Computed values

Calculations on ZnPb2SnO5 (P3m1) with revTPSS (remark: doubtful: it includes the strain energy of another functional's geometry) yield a ΔH_f of -1.13 eV atom⁻¹.